First-principles data

formula; system; functional; remark; energy of the up-polarized state relative to the down-polarized state [J/m^2]
metal-ferroelectric-metal stack of (001)-oriented P4mm KNbO3 and Al(001) electrodes at zero bias; 16 cation planes thick, ending in NbO2 below and KO above, fcc Al strained to fit the film, abrupt single-domain model; RPBE on r2SCAN+rVV10 geometries; "not checked against measurements; an electrode reconstructed"; -0.12
shorted FeCAP made of (001)-oriented Pca21 Hf0.5Zr0.5O2 and (111)-oriented, titanium-terminated TiN electrodes; 8 cation planes thick, ordered alloy, rock-salt TiN strained to fit the film, abrupt single-domain model, polarization counted from cubic fluorite, with Ti in place of all the outermost cations at its top interface; RPBE on r2SCAN+rVV10 geometries; not checked against measurements; -0.31
a shorted capacitor of tetragonal (P4mm) BaTiO3 (001) between Ru-ended RuAl(001) electrodes; 16 cation planes thick, ending in TiO2 below and BaO above, CsCl-type RuAl strained to fit the film, abrupt single-domain model; PBEsol with a finer k-mesh on r2SCAN+rVV10 geometries; "not checked against measurements; the electrode is strained by up to 5.9%"; 0.19
tetragonal BaTiO3(001) film (space group P4mm) between two short-circuited RuO2-terminated SrRuO3(001) electrodes; 17 cation planes thick, ending in BaO, cubic perovskite SrRuO3 strained to fit the film, abrupt single-domain model, with Ca in place of all the outermost cations at its top interface; PBEsol on r2SCAN+rVV10 geometries; not checked against measurements; -0.02
wurtzite Al0.67Sc0.33N(0001) film sandwiched between two Al(111) electrodes under short-circuit boundary conditions; 8 cation planes thick, ordered alloy with zigzag chains of the rarer cation, fcc Al strained to fit the film, abrupt single-domain model, with 1 N added for each outermost cation at its top interface; RPBE on r2SCAN+rVV10 geometries; "not checked against measurements; an electrode reconstructed"; 0.78